r²SCAN+rVV10 predicts that an O atom (bonded to H and C, and to Al of the surface; donating an H bond to O) of intact adsorbed hexafluoroacetylacetone (enol) on NiAl(110) (clean surface) (surface coverage 1.08 nm⁻²) has a bond length O-H of 1.00 Å, a bond length O-C of 1.48 Å, a bond length O-Al (to the surface) of 1.89 Å, a hydrogen-bond length from H to its acceptor (donated to O) of 1.71 Å and a height above the adsorbate-free surface's top heavy atom of 1.8 Å.
r²SCAN+rVV10 predicts that an O atom (bonded to H and C, and to Hf of the surface; donating an H bond to O) of intact adsorbed BuOH on OH-terminated amorphous HfO2 (6.7 OH nm⁻²) (surface coverage 0.84 nm⁻²) (remark: one small patch, and a learned potential made the glass) has a bond length O-H of 1.00 Å, a bond length O-C of 1.43 Å, a bond length O-Hf (to the surface) of 2.26 Å, a hydrogen-bond length from H to its acceptor (donated to O) of 1.67 Å and a height above the adsorbate-free surface's top heavy atom of -0.9 Å.
r²SCAN+rVV10 gives a surface O atom (bonded to H and Si, and to Hf of the adsorbate; 0.1 Å below the adsorbate-free surface's top heavy atom) beside the adsorbed product of the step La-O-H* + HfCl4 → La-O-HfCl3* + HCl (earlier: LaCp3 binds at O-H and loses Cp as CpH, then H2O replaces the grafted group's Cp with OH, releasing CpH (twice)) on α-cristobalite SiO2 (101) with silanol number αOH = 4.9 nm⁻² (single silanols) (surface coverage 0.61 nm⁻²) (remark: the product may have lower forms) a bond length O-H of 0.97 Å, a bond length O-Si of 1.67 Å and a bond length O-Hf (to the adsorbate) of 2.35 Å.
r²SCAN+rVV10 predicts that an O atom (in C2H5O3Zn; bonded to H and O; accepting an H bond from O, donating an H bond to O) of the adsorbed product of the step O-ZnEt* + O3 → O-Zn(CH2CH2-OOOH)* (earlier: ZnEt2 binds at O-H and loses Et as C2H6) on hydroxylated wurtzite ZnO(0001) (5.6 bridging OH/nm²) (surface coverage 0.92 nm⁻²) (remark: the slab has an unscreened polarization field; the product may have lower forms) has a bond length O-H of 1.04 Å, a bond length O-O of 1.47 Å, a hydrogen-bond length from H to its acceptor (accepted from O) of 2.23 Å, a hydrogen-bond length from H to its acceptor (donated to O) of 1.51 Å and a height above the adsorbate-free surface's top heavy atom of 1.8 Å.
r²SCAN+rVV10 gives a surface O atom (bonded to H and 2 Al, and to Sn of the adsorbate; donating 2 H bonds to O; level with the adsorbate-free surface's top heavy atom) beside intact adsorbed SnF4 on α-Al2O3 (0001) (hydroxylated, bridging OH: 15.3 nm⁻²) (surface coverage 0.73 nm⁻²) (remark: at best metastable, as a reacted form is lower; a bond of the surface opens) a bond length O-H of 0.99 Å, a shortest bond length O-Al of 1.87 Å, a longest bond length O-Al of 2.05 Å, a bond length O-Sn (to the adsorbate) of 2.17 Å and a shortest hydrogen-bond length from H to its acceptor (donated to O) of 1.92 Å.
r²SCAN+rVV10 gives an O atom (bonded to H and C, and to Zr of the surface) of intact adsorbed HCOOH on bare (-111) surface of monoclinic ZrO2 (surface coverage 0.75 nm⁻²) (remark: at best metastable, as a reacted form is lower) a bond length O-H of 0.97 Å, a bond length O-C of 1.48 Å, a bond length O-Zr (to the surface) of 2.29 Å and a height above the adsorbate-free surface's top heavy atom of 1.2 Å.
r²SCAN+rVV10 gives a surface O atom (bonded to H and Ga, and to Ga of the adsorbate; 0.3 Å below the adsorbate-free surface's top heavy atom) beside the adsorbed product of the step O-H* + GaMe3 → O-GaMe2* + CH4 on (010) β-Ga2O3 hydroxylated to 5.8 bridging and 5.8 terminal OH/nm² (surface coverage 0.73 nm⁻²) (remark: the product may have lower forms) a bond length O-H of 0.97 Å, a bond length O-Ga of 1.91 Å and a bond length O-Ga (to the adsorbate) of 2.00 Å.
r²SCAN+rVV10 gives an O atom (bonded to H and C) of gaseous pivalic acid (tBuCOOH) (gas phase, single molecule) a bond length O-H of 0.97 Å and a bond length O-C of 1.36 Å.